Formula, Theory, Remark, Result
Ru(C2H5)Cl3_ads on ruthenium (0001), r2SCAN+rVV10//rev-vdW-DF2, the same calculation in rev-vdW-DF2 missed its lab check, "formation energy ΔE_f with respect to solid ruthenium and gaseous CH4, HCl and H2 -2.53 eV"
SiHOC(CF3)(CHC(CF3)(O)) on Rh(111), optB88-vdW//rev-vdW-DF2, the same calculation in rev-vdW-DF2 missed its lab check, "formation energy referenced to gas-phase H2O, CH4, SiH4, HF and H2 5.96 eV"